Q: What does mBEEF give for a neutral antimony vacancy (V(Sb)) in a sheet of SbSe3Si (30-atom cell)?
A: The theoretical widest gap in the density of states around EF is 1.571 eV and the theoretical E_gap (HOMO-LUMO) is 0.000 eV.

Task: estimate the PBEsol result for a potassium-on-lanthanum substitution (K(La)) (next to 2 As, 1 Sb and 3 Te) in triclinic AsLa6Sb2Te3 (P-1, No. 2) (1 in 18).
Answer: ΔE_sub 1.60 eV

Q: What does r2SCAN give for cubic NiPtScSn (F-43m, No. 216)?
A: The a is 6.409 Å, the D_calc is 10.53 g/cm^3, the average nearest-neighbor distance is 2.775 Å and the shortest interatomic distance is 2.775 Å.

Q: What does TASK give for a (101) slab of tetragonal MgS (P42/mnm, No. 136) (10.5 Å film)?
A: The theoretical smallest valence-to-conduction band gap at the same k-point is 5.521 eV.